Compound  Case  Method  Result
isolated system of one neutral magnesium atom and one neutral technetium atom  energetically lowest electronic state obtained  scalar-relativistic r2SCAN  excitation energy from the lowest to the next electron configuration found at 0.2 Å 0.79 eV; excitation energy from the lowest to the next electron configuration found at 0.25 Å 0.78 eV; excitation energy from the lowest to the next electron configuration found at 0.6 Å 0.14 eV; excitation energy from the lowest to the next electron configuration found at 0.7 Å 0.54 eV; excitation energy from the lowest to the next electron configuration found at 0.8 Å 0.49 eV; excitation energy from the lowest to the next electron configuration found at 0.9 Å 0.44 eV
isolated system of one neutral magnesium atom and one neutral thallium atom  energetically lowest electronic state obtained  scalar-relativistic r2SCAN  excitation energy from the lowest to the next electron configuration found at 2.4 Å 0.91 eV; excitation energy from the lowest to the next electron configuration found at 2.6 Å 0.68 eV; excitation energy from the lowest to the next electron configuration found at 2.8 Å 0.46 eV
isolated system of one neutral iridium atom and one neutral mercury atom  energetically lowest electronic state obtained  scalar-relativistic r2SCAN  excitation energy from the lowest to the next electron configuration found at 0.45 Å 0.78 eV; excitation energy from the lowest to the next electron configuration found at 0.9 Å 0.42 eV; excitation energy from the lowest to the next electron configuration found at 1 Å 0.29 eV; excitation energy from the lowest to the next electron configuration found at 1.1 Å 0.94 eV; excitation energy from the lowest to the next electron configuration found at 1.2 Å 0.44 eV; excitation energy from the lowest to the next electron configuration found at 1.3 Å 0.68 eV
an isolated pair of neutral Xe and Pb atoms  lowest electronic state found  scalar-relativistic r2SCAN  excitation energy from the lowest to the next electron configuration found at 0.4 Å 0.86 eV; excitation energy from the lowest to the next electron configuration found at 0.6 Å 0.98 eV; excitation energy from the lowest to the next electron configuration found at 0.7 Å 0.05 eV; excitation energy from the lowest to the next electron configuration found at 0.8 Å 0.23 eV; excitation energy from the lowest to the next electron configuration found at 0.9 Å 0.02 eV; excitation energy from the lowest to the next electron configuration found at 1 Å 0.80 eV
isolated system of one neutral copper atom and one neutral arsenic atom  energetically lowest electronic state obtained  scalar-relativistic r2SCAN  excitation energy from the lowest to the next electron configuration found at 0.35 Å 0.31 eV; excitation energy from the lowest to the next electron configuration found at 0.4 Å 0.77 eV; excitation energy from the lowest to the next electron configuration found at 0.45 Å 0.14 eV; excitation energy from the lowest to the next electron configuration found at 0.5 Å 0.14 eV; excitation energy from the lowest to the next electron configuration found at 0.9 Å 0.29 eV; excitation energy from the lowest to the next electron configuration found at 1 Å 0.46 eV
an isolated pair of neutral Zn and Ru atoms  lowest electronic state found  scalar-relativistic r2SCAN  excitation energy from the lowest to the next electron configuration found at 0.3 Å 0.16 eV; excitation energy from the lowest to the next electron configuration found at 0.4 Å 0.43 eV; excitation energy from the lowest to the next electron configuration found at 0.45 Å 0.25 eV; excitation energy from the lowest to the next electron configuration found at 0.5 Å 0.74 eV; excitation energy from the lowest to the next electron configuration found at 1.4 Å 0.06 eV; excitation energy from the lowest to the next electron configuration found at 1.5 Å 0.71 eV
isolated system of one neutral chlorine atom and one neutral rubidium atom  energetically lowest electronic state obtained  scalar-relativistic r2SCAN  excitation energy from the lowest to the next electron configuration found at 1.1 Å 0.73 eV; excitation energy from the lowest to the next electron configuration found at 1.2 Å 0.05 eV; excitation energy from the lowest to the next electron configuration found at 1.3 Å 0.43 eV; excitation energy from the lowest to the next electron configuration found at 1.6 Å 0.81 eV
isolated system of one neutral chlorine atom and one neutral thallium atom  energetically lowest electronic state obtained  scalar-relativistic r2SCAN  excitation energy from the lowest to the next electron configuration found at 0.3 Å 0.89 eV; excitation energy from the lowest to the next electron configuration found at 0.35 Å 0.09 eV; excitation energy from the lowest to the next electron configuration found at 0.4 Å 0.57 eV; excitation energy from the lowest to the next electron configuration found at 0.45 Å 0.93 eV; excitation energy from the lowest to the next electron configuration found at 0.5 Å 0.04 eV; excitation energy from the lowest to the next electron configuration found at 0.6 Å 0.42 eV
isolated neutral Re–Re diatomic system  energetically lowest electronic state obtained  scalar-relativistic r2SCAN  excitation energy from the lowest to the next electron configuration found at 1.6 Å 0.13 eV; excitation energy from the lowest to the next electron configuration found at 1.8 Å 0.14 eV; excitation energy from the lowest to the next electron configuration found at 2 Å 0.12 eV
isolated system of one neutral niobium atom and one neutral lanthanum atom  energetically lowest electronic state obtained  scalar-relativistic r2SCAN  excitation energy from the lowest to the next electron configuration found at 0.35 Å 0.27 eV; excitation energy from the lowest to the next electron configuration found at 0.45 Å 0.01 eV; excitation energy from the lowest to the next electron configuration found at 0.6 Å 0.02 eV; excitation energy from the lowest to the next electron configuration found at 0.7 Å 0.83 eV; excitation energy from the lowest to the next electron configuration found at 1.2 Å 0.14 eV; excitation energy from the lowest to the next electron configuration found at 1.3 Å 0.01 eV
isolated system of one neutral oxygen atom and one neutral technetium atom  energetically lowest electronic state obtained  scalar-relativistic r2SCAN  excitation energy from the lowest to the next electron configuration found at 0.45 Å 0.05 eV; excitation energy from the lowest to the next electron configuration found at 0.5 Å 0.15 eV; excitation energy from the lowest to the next electron configuration found at 0.6 Å 0.95 eV; excitation energy from the lowest to the next electron configuration found at 1.1 Å 0.99 eV; excitation energy from the lowest to the next electron configuration found at 1.2 Å 0.64 eV; excitation energy from the lowest to the next electron configuration found at 1.3 Å 0.41 eV
isolated system of one neutral yttrium atom and one neutral indium atom  energetically lowest electronic state obtained  scalar-relativistic r2SCAN  excitation energy from the lowest to the next electron configuration found at 0.8 Å 0.02 eV; excitation energy from the lowest to the next electron configuration found at 0.9 Å 0.02 eV; excitation energy from the lowest to the next electron configuration found at 1 Å 0.02 eV; excitation energy from the lowest to the next electron configuration found at 1.2 Å 0.02 eV; excitation energy from the lowest to the next electron configuration found at 1.3 Å 0.05 eV; excitation energy from the lowest to the next electron configuration found at 1.4 Å 0.07 eV
isolated system of one neutral vanadium atom and one neutral cadmium atom  energetically lowest electronic state obtained  scalar-relativistic r2SCAN  excitation energy from the lowest to the next electron configuration found at 1.4 Å 0.70 eV; excitation energy from the lowest to the next electron configuration found at 1.5 Å 0.91 eV; excitation energy from the lowest to the next electron configuration found at 1.6 Å 0.98 eV; excitation energy from the lowest to the next electron configuration found at 1.8 Å 0.51 eV; excitation energy from the lowest to the next electron configuration found at 2 Å 0.09 eV; excitation energy from the lowest to the next electron configuration found at 2.2 Å 0.09 eV
isolated system of one neutral iron atom and one neutral cadmium atom  energetically lowest electronic state obtained  scalar-relativistic r2SCAN  excitation energy from the lowest to the next electron configuration found at 2.6 Å 0.07 eV
isolated system of one neutral argon atom and one neutral molybdenum atom  energetically lowest electronic state obtained  scalar-relativistic r2SCAN  excitation energy from the lowest to the next electron configuration found at 0.3 Å 0.15 eV; excitation energy from the lowest to the next electron configuration found at 0.35 Å 0.82 eV; excitation energy from the lowest to the next electron configuration found at 0.4 Å 0.97 eV; excitation energy from the lowest to the next electron configuration found at 0.45 Å 0.92 eV; excitation energy from the lowest to the next electron configuration found at 0.5 Å 0.59 eV; excitation energy from the lowest to the next electron configuration found at 0.6 Å 0.18 eV
isolated system of one neutral neon atom and one neutral vanadium atom  energetically lowest electronic state obtained  scalar-relativistic r2SCAN  excitation energy from the lowest to the next electron configuration found at 0.4 Å 0.54 eV; excitation energy from the lowest to the next electron configuration found at 0.6 Å 0.98 eV; excitation energy from the lowest to the next electron configuration found at 0.7 Å 0.24 eV; excitation energy from the lowest to the next electron configuration found at 0.8 Å 0.27 eV; excitation energy from the lowest to the next electron configuration found at 0.9 Å 0.53 eV; excitation energy from the lowest to the next electron configuration found at 1 Å 0.16 eV
isolated system of one neutral boron atom and one neutral manganese atom  energetically lowest electronic state obtained  scalar-relativistic r2SCAN  excitation energy from the lowest to the next electron configuration found at 1.4 Å 0.24 eV; excitation energy from the lowest to the next electron configuration found at 1.5 Å 0.02 eV; excitation energy from the lowest to the next electron configuration found at 1.6 Å 0.95 eV
an isolated pair of neutral Ta and Bi atoms  lowest electronic state found  scalar-relativistic r2SCAN  excitation energy from the lowest to the next electron configuration found at 0.45 Å 0.18 eV; excitation energy from the lowest to the next electron configuration found at 1 Å 0.83 eV; excitation energy from the lowest to the next electron configuration found at 1.1 Å 0.02 eV; excitation energy from the lowest to the next electron configuration found at 1.2 Å 0.24 eV; excitation energy from the lowest to the next electron configuration found at 1.3 Å 0.05 eV; excitation energy from the lowest to the next electron configuration found at 1.4 Å 0.61 eV
isolated system of one neutral arsenic atom and one neutral mercury atom  energetically lowest electronic state obtained  scalar-relativistic r2SCAN  excitation energy from the lowest to the next electron configuration found at 2.4 Å 0.41 eV; excitation energy from the lowest to the next electron configuration found at 2.6 Å 0.75 eV
an isolated pair of neutral Cu and Ga atoms  lowest electronic state found  scalar-relativistic r2SCAN  excitation energy from the lowest to the next electron configuration found at 0.8 Å 0.43 eV; excitation energy from the lowest to the next electron configuration found at 0.9 Å 0.51 eV; excitation energy from the lowest to the next electron configuration found at 1 Å 0.72 eV; excitation energy from the lowest to the next electron configuration found at 1.1 Å 0.10 eV; excitation energy from the lowest to the next electron configuration found at 1.2 Å 0.54 eV; excitation energy from the lowest to the next electron configuration found at 1.3 Å 0.29 eV
an isolated pair of neutral Ge and Rb atoms  lowest electronic state found  scalar-relativistic r2SCAN  excitation energy from the lowest to the next electron configuration found at 0.3 Å 0.63 eV; excitation energy from the lowest to the next electron configuration found at 0.4 Å 0.35 eV; excitation energy from the lowest to the next electron configuration found at 0.45 Å 0.99 eV; excitation energy from the lowest to the next electron configuration found at 0.5 Å 0.20 eV; excitation energy from the lowest to the next electron configuration found at 0.6 Å 0.34 eV; excitation energy from the lowest to the next electron configuration found at 0.7 Å 0.27 eV
isolated system of one neutral silver atom and one neutral cadmium atom  energetically lowest electronic state obtained  scalar-relativistic r2SCAN  excitation energy from the lowest to the next electron configuration found at 1.3 Å 0.49 eV; excitation energy from the lowest to the next electron configuration found at 1.4 Å 0.30 eV; excitation energy from the lowest to the next electron configuration found at 1.5 Å 0.69 eV; excitation energy from the lowest to the next electron configuration found at 1.6 Å 0.95 eV
an isolated pair of neutral Cs and Hf atoms  lowest electronic state found  scalar-relativistic r2SCAN  excitation energy from the lowest to the next electron configuration found at 1.3 Å 0.04 eV; excitation energy from the lowest to the next electron configuration found at 1.4 Å 0.16 eV; excitation energy from the lowest to the next electron configuration found at 1.5 Å 0.04 eV; excitation energy from the lowest to the next electron configuration found at 1.6 Å 0.02 eV; excitation energy from the lowest to the next electron configuration found at 1.8 Å 0.41 eV; excitation energy from the lowest to the next electron configuration found at 2 Å 0.43 eV
isolated system of one neutral fluorine atom and one neutral iron atom  energetically lowest electronic state obtained  scalar-relativistic r2SCAN  excitation energy from the lowest to the next electron configuration found at 1.3 Å 0.93 eV; excitation energy from the lowest to the next electron configuration found at 1.4 Å 0.44 eV; excitation energy from the lowest to the next electron configuration found at 1.5 Å 0.10 eV
isolated system of one neutral helium atom and one neutral rhodium atom  energetically lowest electronic state obtained  scalar-relativistic r2SCAN  excitation energy from the lowest to the next electron configuration found at 0.45 Å 0.98 eV; excitation energy from the lowest to the next electron configuration found at 0.5 Å 0.74 eV; excitation energy from the lowest to the next electron configuration found at 0.6 Å 0.40 eV; excitation energy from the lowest to the next electron configuration found at 0.7 Å 0.20 eV; excitation energy from the lowest to the next electron configuration found at 0.8 Å 0.11 eV; excitation energy from the lowest to the next electron configuration found at 0.9 Å 0.05 eV
isolated system of one neutral technetium atom and one neutral bismuth atom  energetically lowest electronic state obtained  scalar-relativistic r2SCAN  excitation energy from the lowest to the next electron configuration found at 0.4 Å 0.34 eV; excitation energy from the lowest to the next electron configuration found at 0.45 Å 0.03 eV; excitation energy from the lowest to the next electron configuration found at 0.5 Å 0.79 eV; excitation energy from the lowest to the next electron configuration found at 0.6 Å 0.71 eV; excitation energy from the lowest to the next electron configuration found at 1 Å 0.08 eV; excitation energy from the lowest to the next electron configuration found at 1.1 Å 0.53 eV
isolated system of one neutral beryllium atom and one neutral germanium atom  energetically lowest electronic state obtained  scalar-relativistic r2SCAN  excitation energy from the lowest to the next electron configuration found at 1.3 Å 0.55 eV; excitation energy from the lowest to the next electron configuration found at 1.4 Å 0.09 eV; excitation energy from the lowest to the next electron configuration found at 1.5 Å 0.35 eV; excitation energy from the lowest to the next electron configuration found at 1.6 Å 0.73 eV; excitation energy from the lowest to the next electron configuration found at 1.8 Å 0.83 eV; excitation energy from the lowest to the next electron configuration found at 2 Å 0.85 eV
isolated system of one neutral sodium atom and one neutral indium atom  energetically lowest electronic state obtained  scalar-relativistic r2SCAN  excitation energy from the lowest to the next electron configuration found at 1.3 Å 0.63 eV; excitation energy from the lowest to the next electron configuration found at 1.4 Å 0.54 eV; excitation energy from the lowest to the next electron configuration found at 1.5 Å 0.45 eV; excitation energy from the lowest to the next electron configuration found at 1.6 Å 0.37 eV; excitation energy from the lowest to the next electron configuration found at 1.8 Å 0.16 eV; excitation energy from the lowest to the next electron configuration found at 2 Å 0.08 eV
isolated system of one neutral argon atom and one neutral tantalum atom  energetically lowest electronic state obtained  scalar-relativistic r2SCAN  excitation energy from the lowest to the next electron configuration found at 3 Å 0.16 eV; excitation energy from the lowest to the next electron configuration found at 3.25 Å 0.09 eV; excitation energy from the lowest to the next electron configuration found at 3.5 Å 0.05 eV
an isolated pair of neutral Hf and Os atoms  lowest electronic state found  scalar-relativistic r2SCAN  excitation energy from the lowest to the next electron configuration found at 0.45 Å 0.10 eV; excitation energy from the lowest to the next electron configuration found at 0.5 Å 0.26 eV; excitation energy from the lowest to the next electron configuration found at 0.6 Å 0.13 eV; excitation energy from the lowest to the next electron configuration found at 0.7 Å 0.05 eV; excitation energy from the lowest to the next electron configuration found at 0.8 Å 0.01 eV; excitation energy from the lowest to the next electron configuration found at 0.9 Å 0.18 eV
isolated system of one neutral boron atom and one neutral tin atom  energetically lowest electronic state obtained  scalar-relativistic r2SCAN  excitation energy from the lowest to the next electron configuration found at 0.2 Å 0.31 eV; excitation energy from the lowest to the next electron configuration found at 0.25 Å 0.35 eV; excitation energy from the lowest to the next electron configuration found at 0.9 Å 0.68 eV; excitation energy from the lowest to the next electron configuration found at 1 Å 0.40 eV; excitation energy from the lowest to the next electron configuration found at 1.1 Å 0.37 eV; excitation energy from the lowest to the next electron configuration found at 1.2 Å 0.53 eV
isolated system of one neutral palladium atom and one neutral iridium atom  energetically lowest electronic state obtained  scalar-relativistic r2SCAN  excitation energy from the lowest to the next electron configuration found at 1.2 Å 0.42 eV; excitation energy from the lowest to the next electron configuration found at 1.3 Å 0.46 eV; excitation energy from the lowest to the next electron configuration found at 1.4 Å 0.80 eV; excitation energy from the lowest to the next electron configuration found at 1.6 Å 0.88 eV; excitation energy from the lowest to the next electron configuration found at 1.8 Å 0.48 eV; excitation energy from the lowest to the next electron configuration found at 2 Å 0.11 eV